Computed values

In6GaAlN8 (space group Cm, #8), neutral In monovacancy (V_In) (site 2 of 6), 32 atoms per supercell, pure elements as reference | HSE06 hybrid DFT (remark: doubtful: it includes the strain energy of another functional's geometry) | ΔE_f: 6.15 eV
(10-10) Pt3Te2 surface (space group R32, #155), t_film = 7.8 Å | DFT (PBEsol) | mean density of states in a window of roughly ±0.2 eV centred on E_F: 0.451 states/eV per atom
(100) YFe4As2 surface (space group P42/mnm, #136), t_film = 10.7 Å | MACE-MPA-0 (machine-learned potential) | E_surf: 1.35 J/m²
Ag2CuPS4 (space group I-4, #82), substitutional Ge impurity at the P site (Ge_P), substitution level 1/4 | r2SCAN meta-GGA | energy of substitution: 0.13 eV
Fe3Pt5CoNi (space group Pm, #6) | EAM (force field) | atomic volume: 12.8 Å3/atom
CaPtAl (space group P4/nmm, #129) | DFT (PBEsol) | bulk elastic modulus: 74 GPa
Hf4AuZn3 (space group Pmm2, #25), neutral antisite Hf on the Zn sublattice (Hf_Zn) (site 1 of 3), 32 atoms per supercell, pure elements as reference | PET-OMAD-S (machine-learned potential) | ΔE_f: 1.31 eV
Hg2PoTe (space group P4/mmm, #123), substitutional Sn impurity at the Po site (Sn_Po), substitution level 1/8 | DFT (PBEsol) | mean density of states in a window of roughly ±0.4 eV centred on E_F: 0.525 states/eV per atom
M-yttrium niobate, substitutional vanadium impurity at the Y site, substitution level 1/8 | HSE06 hybrid DFT | energy of substitution: 4.45 eV
A15 Nb3Sn (space group Pm-3n), Au substituting for Nb, 1 in 24 | DFT (PBEsol) | mean density of states in a window of roughly ±0.4 eV centred on E_F: 0.934 states/eV per atom
(001) Ca2MgS3 surface (space group Immm, #71), t_film = 11.6 Å | HISS (remark: doubtful: it includes the strain energy of another functional's geometry) | E_surf: 0.97 J/m²
Zn2SbPI2 (space group Pm, #6) | PBE0 (remark: doubtful: it includes the strain energy of another functional's geometry) | ΔH_mix relative to ZnSbI (Cmcm) and ZnPI (Cmcm): 7.674 meV/atom
ScInAl2N4 (space group P3m1), (11-20) surface, 6.6 Å film | DFT-LDA | E_vac − E_CBM: 3.58 eV
Ba2Au5As3 (space group P-4m2, #115), neutral Au monovacancy (V_Au) (site 4 of 4), 30-site supercell | DFT (PBEsol) (remark: doubtful: it relaxed to a cell whose proportions differ from the given one's by over 8%) | mean density of states in a window of roughly ±0.4 eV centred on E_F: 0.301 states/eV per atom
(110) Sc5CoAg4 surface (space group P4/mmm, #123), t_film = 9.2 Å | HSE06 hybrid DFT | mean density of states in a window of roughly ±0.2 eV centred on E_F: 0.627 states/eV per atom | spin polarisation in the vicinity of the Fermi level: -1.79 % | maximum local spin moment: 1.782 μB
purple plague (AuAl2) (space group Fm-3m), Pt substituting for Al, 1 in 16 | WC | mean density of states in a window of roughly ±0.4 eV centred on E_F: 0.342 states/eV per atom
NiAs-type aluminum arsenide, substitutional Mn impurity at the Al site (Mn_Al), substitution level 1/18 | DFT (PBEsol) | spin polarisation in the vicinity of the Fermi level: 5.73 % | net spin magnetization integrated over the cell: 3.252 μB | maximum local spin moment: 3.223 μB
BeSeO (space group P213, #198) | HSE06 hybrid DFT (remark: doubtful: the cell and its end members may not have kept one structure) | ΔH_mix relative to BeO2 (Pa-3) and BeSe2 (Pa-3): 214.8 meV/atom
(11-20) TiMoC surface (space group R3m, #160), t_film = 4.5 Å | r2SCAN meta-GGA | E_surf: 3.18 J/m²
InGa2N3 (space group Pmn21, #31), substitutional Pb impurity at the In site (Pb_In), substitution level 1/4 | r2SCAN meta-GGA (remark: doubtful) | net spin magnetization integrated over the cell: 0.124 μB | maximum local spin moment: 0.030 μB
VMn5Ga4 (space group P4/mmm, #123) | DFT-LDA | net spin moment: 0.79 μB/atom
zinc metasilicate (space group R32, #155), neutral O monovacancy (V_O) (2-fold site), 40 atoms per supercell, pure elements as reference | DFT (PBEsol) | ΔE_f: 6.04 eV
ZrCoNiSn (space group F-43m, #216) | HSE06 hybrid DFT | mean density of states in a window of roughly ±0.4 eV centred on E_F: 0.650 states/eV per atom
Mg3MnN3 (space group P-3, #147), neutral H in an interstitial position (H_i), 42-site supercell | DFT-LDA | net spin magnetization integrated over the cell: 1 μB | maximum local spin moment: 2.208 μB
(100) BaPtZn3 surface (space group I4mm, #107), t_film = 8.8 Å | HSEsol+SOC | calculated VBM–CBM gap: 0.00 eV
(11-20) CsRbZn2P2 surface (space group P-3m1, #164), t_film = 4.1 Å | HISS (remark: doubtful: it includes the strain energy of another functional's geometry) | E_surf: 0.34 J/m²
V8W (space group I4/mmm), (101) surface, 11.3 Å film | HSE06 hybrid DFT (remark: doubtful: it includes the strain energy of another functional's geometry) | E_surf: 2.75 J/m²
NaPrTiO4 (space group P4/nmm), (100) surface, 7.4 Å film | r2SCAN meta-GGA | E_surf: 0.87 J/m²
Li4Cl3Br (space group Pm-3m, #221), substitutional Mg impurity at the Li site (Mg_Li) (next to 6 Cl), substitution level 1/32 | DFT (PBEsol) | photon energy at which the absorption coefficient reaches 10 μm⁻¹: 6.377 eV | 589 nm reflectivity: 9.330 % | index of refraction n for 589 nm light: 1.877 | k at 589 nm: 0.063 | index of refraction n for 193 nm light: 2.759 | k at 193 nm: 0.180
silver phosphate (space group R3c, #161) | HLE16 | median photon energy of the optical transitions: 10.75 eV
MgSc2Br6 (space group C2/m), neutral Sc interstitial, 27-atom cell, from the pure elements | HSE06+D3(BJ) (remark: doubtful: it includes the strain energy of another functional's geometry) | ΔE_f: 1.24 eV
MgAg2SiTeS3 (space group Cm, #8) | r2SCAN meta-GGA | mass density: 4.320 g/cm3 | mean distance to the closest neighbouring atom: 2.329 Å | cell parameter a: 8.142 Å | b-axis length: 7.835 Å | lattice parameter c: 7.150 Å | angle β between the conventional lattice vectors a and c: 124.0 deg